First-principles data

* β-Hf$_{2}$O$_{9}$P$_{2}$: DFT (r2SCAN) a-axis lattice thermal conductivity at 300 K (r2SCAN, phonon BTE) 7.65 W/m-K, lattice contribution to the thermal conductivity along b at 300 K (Boltzmann transport, r2SCAN meta-GGA) 5.24 W/m-K, κ$_{L}$,c(300 K) from DFT (r2SCAN) + phonon BTE 5.08 W/m-K, MFP below which phonons contribute 50% of κ$_{lat}$ at 300 K (r²SCAN, BTE) 44.5 nm, Tr(κ$_{L}$)/3 of the isotopically pure material at 300 K (BTE, r2SCAN functional) 6.00 W/m-K, four-phonon scattering fraction for heat-carrying modes at 300 K from the Boltzmann transport equation with r2SCAN 11.0 %
* AlF$_{5}$Sn [#4]: HSE06, on the structure from r2SCAN, of the electrons alone, at long wavelengths optical birefringence from the HSE06 hybrid functional 0.053, HSE06 refractive index 1.583
* F$_{3}$MgNZn$_{2}$ (001) [#123]: DFT (r2SCAN) specific surface energy 0.50 J m⁻²
* GeP$_{2}$Pt$_{2}$S (001) [#7]: DFT (r2SCAN) (remark: may be polar) specific surface energy 1.49 J m⁻²